First-principles data

formula & system & method & remark & result \\
\hline
freestanding HfO₂ membrane with (011) faces and 8 cation layers, derived from the polar oIII polymorph (Pca2_1) & polar axis: c, biaxial strain: -3%, adsorbates: none & r2SCAN+rVV10 & not checked against measurements; it may have no barrier to the lower form; only metastable & average bond length of 2-fold coordinated O at the positive polar surface 2.00 angstrom; average Bader charge of O_2c on the P+ surface -1.28 e; average bond length of 3-fold coordinated O at the positive polar surface 2.13 angstrom; average Bader charge of O_3c on the P+ surface -1.33 e \\
freestanding Hf₀.₅Zr₀.₅O₂ membrane with (111) faces and 5 cation layers, derived from the polar oIII polymorph (Pca2_1) & polar direction c, Hf/Zr/Hf/Zr plane sequence, each surface loses 4 O and gains as many NH per 45 Å² cell & r2SCAN+rVV10 & not checked against measurements & ⟨dM–O⟩ for μ_2-O at the negative polar surface 2.01 angstrom; average Bader charge of 2-fold cation-coordinated oxygen at the negatively polarized surface -1.28 e; ⟨dM–O⟩ for μ_3-O at the negative polar surface 2.13 angstrom; average Bader charge of 3-fold cation-coordinated oxygen at the negatively polarized surface -1.34 e; ⟨dM–O⟩ for μ_4-O at the negative polar surface 2.17 angstrom; average Bader charge of 4-fold cation-coordinated oxygen at the negatively polarized surface -1.35 e \\
freestanding ZrO₂ membrane with (100) faces and 4 cation layers, derived from the polar oIII polymorph (Pca2_1) & polar axis: c, in-plane lattice: relaxed, reference area: as cut, adsorbates: none & r2SCAN+rVV10 & not checked against measurements & mean cation–O bond length for 2-coordinate O on the higher-vacuum-level side 1.97 angstrom; mean QTAIM charge of O coordinated by 2 cations at the surface with the higher vacuum level -1.20 e; mean cation–O bond length for 3-coordinate O on the higher-vacuum-level side 2.17 angstrom; mean QTAIM charge of O coordinated by 3 cations at the surface with the higher vacuum level -1.36 e \\
a free-standing (001) film of 6 cation layers cut from brookite (Pbca) TiO2 & indexed on a 9.2 × 5.4 × 5.1 Å cell, with 3 H2O taken up on each face per 50 Å² cell & r2SCAN+rVV10 & not checked against measurements & mean cation–O bond length for 2-coordinate O at the surface 1.83 angstrom; mean Bader charge qB of μ_2-O at the surface -1.09 e; mean cation–O bond length for 3-coordinate O at the surface 1.96 angstrom; mean Bader charge qB of μ_3-O at the surface -1.18 e; mean cation–OH bond distance for 1-fold coordinated OH at the surface 1.88 angstrom; average Bader charge on surface OH species coordinated to 1 metal atom -0.59 e \\